We ran HSE06 on a Mn interstitial defect in ScAl7N8 [#8] (ordered alloy) (remark: a lower state may be missing; less sure for a partly filled d or f shell; the host's gap may be too narrow; this method missed its lab check) and found that its E(+/-) - E_VBM is 4.24 eV and its E_CBM - E(+/-) is 1.10 eV.
We ran HISS on a N substitutional on O in cubic Y2O3 [#206] (total spin moment of 1 μB in the +4 charge state and 2 μB in the +3 charge state, with a metastable structure in the +3 charge state) (remark: it has rearranged away from the named sites; one charge is never the lowest (negative U); this method missed its lab check) and found that its E(4+/3+) - E_VBM is 3.44 eV and its E_CBM - E(4+/3+) is 2.99 eV.